Calculated properties

With r2SCAN, against HSE06's band edges, we obtain for vanadium on the Si site in 6H-SiC (space group P6₃mc) a donor CTL below the CB minimum of 1.38 eV, a defect acceptor level above the valence band edge of 2.24 eV, a peak emission energy Eem of the defect of 1.23 eV and a classical capture barrier of 1.27 eV. Calculations on YTe₃(010) surface (space group Cmcm) with r2SCAN+rVV10 yield a WF of 4.97 eV. Calculations on K₂PbTe₂ (space group P2₁/c) with r2SCAN+rVV10 yield a shear modulus G of 7 GPa and an elastic modulus (E) of 18 GPa. Calculations on LiNi₃Ga₄(111) surface (space group Im-3m) (spin-unpolarized) with DFT (r2SCAN) yield a surface energy γ of 1.11 J/m2.